Compound, Space group, Functional, Result
half-Heusler YPtSb, -, DFT-PBEsol, density 9.68 g/cm³; energy above competing phases -152 meV/atom
pyrite-type SiN₂, -, DFT (r2SCAN), density 4.26 g/cm³; energy above competing phases 375 meV/atom; cohesive energy 5.37 eV/atom
rhombohedral Ho₃ScO₆, No. 148, DFT (r2SCAN), density 7.63 g/cm³; energy above competing phases -7 meV/atom
tetragonal Ti₂MoCd, No. 123, DFT (r2SCAN), density 7.33 g/cm³; energy above competing phases -24 meV/atom; cohesive energy 4.15 eV/atom; states at Fermi level 0.82 per eV per atom
rhombohedral CdInSbTe, No. 160, r2SCAN+rVV10, density 5.70 g/cm³; energy above competing phases 17 meV/atom; cohesive energy 2.66 eV/atom
orthorhombic Ti₅Fe₃, No. 71, DFT (r2SCAN), density 6.01 g/cm³; energy above competing phases 32 meV/atom; cohesive energy 4.82 eV/atom; states at Fermi level 0.65 per eV per atom
monoclinic Ba₂CuMn₂F₁₄, No. 15, r2SCAN+U, density 4.38 g/cm³; energy above competing phases 57 meV/atom
filled skutterudite CeRu₄As₁₂, -, DFT (r2SCAN), density 7.73 g/cm³; energy above competing phases -23 meV/atom; cohesive energy 4.29 eV/atom; states at Fermi level 0.05 per eV per atom